Simulation summary

## short-circuited TiN(001)/KNbO₃(001)/TiN(001) heterostructure with KNbO₃ in the tetragonal P4mm phase, 17 cation planes thick, ending in KO, rock-salt TiN strained to fit the film, started as one domain, polarity named as it started
r2SCAN+rVV10 results
remark: not checked against measurements; the electrode is strained by up to 6.0%; the film split into two opposed domains, so its polarization and field are only means
out-of-plane strain at the film center relative to bulk with the same in-plane lattice parameters: -0.9 %

## short-circuited stack of SrO-terminated SrRuO₃(001) bottom electrode, tetragonal P4mm BaTiO₃ (001) film and Pt(001) top electrode, 17 cation planes, TiO₂-terminated, cubic perovskite SrRuO₃ and fcc Pt electrodes strained to the film, abrupt single-domain model, P down after spontaneous switching from P up
r2SCAN+rVV10 results
remark: not checked against measurements
out-of-plane strain at the film center relative to bulk with the same in-plane lattice parameters: -0.3 %
average out-of-plane polar displacement of cations relative to anions in the bulk: 0.14 Å